1. Se vacancy with added F near the interface of h-BN on monolayer WSe2, 1.6 Å from interface 1, on the WSe2 monolayer side: r²SCAN+rVV10 (remark: one site in one model; shallow levels aren't counted; includes a wider rearrangement of the stack) charge state of lowest formation energy for EF at the WSe2 monolayer VBM 1 e, q_stable (EF = E_CBM of monolayer WSe2) -1 e